Calculated properties

Crystal  Space group  System  Method  Remark  Surface energy per unit area [J/m^2]
trigonal HfNb₂C₃  P3̄m1, no. 164  (101̄0) surface, 11.0 Å thin film  r2SCAN+SOC  -  3.7
orthorhombic SrSn₂Te₃  Pmc2₁, no. 26  (110) surface, 4.0 Å thin film  r2SCAN+rVV10  doubtful: it includes the strain energy of another functional's geometry  0.3
orthorhombic bismuth(III) fluoride (BiF₃)  Cmcm, no. 63  (110) surface, 13.7 Å thin film  PBEsol  -  0.4
trigonal BaTlAs  P3m1, no. 156  (112̄0) surface, 4.6 Å thin film  PBEsol  -  0.5
rhombohedral Co₂AgAl₄  R3m, no. 160  (112̄0) surface, 7.0 Å thin film  WC  doubtful: it includes the strain energy of another functional's geometry  1.6
orthorhombic CoPTe  Pca2₁, no. 29  (100) surface, 5.8 Å thin film  PBEsol  -  0.9
cubic Fe₂Rh₆B  Fm3̄m, no. 225  (111) surface, 8.9 Å thin film  HSE06  doubtful: it includes the strain energy of another functional's geometry  2.1
orthorhombic ytterbium dibromide (YbBr₂)  Pnnm, no. 58  (010) surface, 6.8 Å thin film  PBEsol  -  0.3
tetragonal CaY₂O₂  I4/mmm, no. 139  (100) surface, 5.8 Å thin film  HSE06  doubtful: it includes the strain energy of another functional's geometry  0.8
Ag3Cu2  P4mm  (110) surface, 8.1 Å film  r2SCAN  -  1.2
cubic TiIrPdCu  F4̄3m, no. 216  (110) surface, 4.3 Å thin film  r2SCAN+SOC  doubtful: it includes the strain energy of another functional's geometry  2.0
L12 Pt3In  Pm-3m  (311) surface, 3.6 Å film  r2SCAN  -  1.6
tetragonal neptunium diarsenide (NpAs₂)  P4/nmm, no. 129  (100) surface, 9.8 Å thin film  PBEsol+SOC  -  1.5
orthorhombic LaFe₂C₂  Fddd, no. 70  (010) surface, 4.3 Å thin film  PBEsol  -  1.5
rhombohedral YPt₂Al  R3̄m, no. 166  (112̄0) surface, 8.7 Å thin film  PBEsol  -  1.6
tetragonal BaPdSiGe₂  I4mm, no. 107  (100) surface, 6.8 Å thin film  r2SCAN  -  0.8
tetragonal Fe₂PtPdNi₂  P4/mmm, no. 123  (110) surface, 3.7 Å thin film  PBEsol  -  2.3
orthorhombic Sc₃CP  Cmcm, no. 63  (110) surface, 6.6 Å thin film  HSE06  doubtful: it includes the strain energy of another functional's geometry  1.7
tetragonal HfTaAu  P4/nmm, no. 129  (100) surface, 5.1 Å thin film  PBEsol  -  2.3
Pd8Au2Te  C2/m  (110) surface, 7.8 Å film  PET-MAD-S 1.6 (machine-learned potential)  -  1.5
monoclinic InAl₂As₃  Cc, no. 9  (010) surface, 6.2 Å thin film  PBEsol  -  0.7
tetragonal Pt₈Pd  I4/mmm, no. 139  (110) surface, 5.9 Å thin film  PET-MAD-S 1.6 (machine-learned potential)  -  1.9
cubic ScAuCuGa  F4̄3m, no. 216  (110) surface, 6.7 Å thin film  PET-OMAD-S (machine-learned potential)  -  1.2
hexagonal AlTiSiN  P6₃mc, no. 186  (112̄0) surface, 5.7 Å thin film  HSE06  doubtful: it includes the strain energy of another functional's geometry  0.6